DFT results

compound	symmetry	system	functional	result
tetragonal Al2GeSe	I-42d, no. 122	-	r²SCAN	shear modulus 36 GPa; Young's modulus 90 GPa
monoclinic Ca2P2S6	P2_1/c, no. 14	-	r²SCAN+U ΔSCF, scaled to measurement	estimated energy of Ce³⁺'s lowest 4f-5d absorption 3.09 eV
monoclinic In31PSe32S16	Cm, no. 8	-	HSEsol	calculated band gap with spin-orbit coupling 1.70 eV; density 4.21 g/cm³; energy above competing phases 74 meV/atom
kesterite SnZnCu2Se4	I-4, no. 82	-	derived from HSE06, and from the study of doping limits (r²SCAN+rVV10, against HSE06's band edges)	span between the two doping limits 0.50 eV
Hf2Zr2N3	C2/m	-	r²SCAN	surface energy of the lowest termination of the easiest face 2.03 J/m²; work function of the lowest termination of the easiest face 3.47 eV
monoclinic Cu3POSe3	Cm, no. 8	Ru substituting for P	the study of a defect (r²SCAN, against HSE06's band edges)	defect's formation energy in mid-gap, under the growth that favours it 3.34 eV; defect's formation energy in mid-gap on its cheapest site, under the growth that favours it 3.34 eV
monoclinic GeP	-	-	r²SCAN+D4	bulk modulus 33 GPa
orthorhombic AlFeNb(100) surface	Amm2, no. 38	-	RPBE	adsorption energy of N by RPBE -1.13 eV
monoclinic Al2Zn3Te6	C2, no. 5	-	r²SCAN+rVV10	energy of formation -0.53 eV per atom
monoclinic RhNiY3(101) surface	P2_1/m, no. 11	slab: large	BEEF-vdW, on RPBE's structures	adsorption energy of H by BEEF-vdW -0.83 eV
yavapaiite-type BaZrP2O8	-	-	r²SCAN	volume 15.0 Å³ per atom
monoclinic Cu31Ba16LiO32	C2/m, no. 12	-	HSE06	volume 16.7 Å³ per atom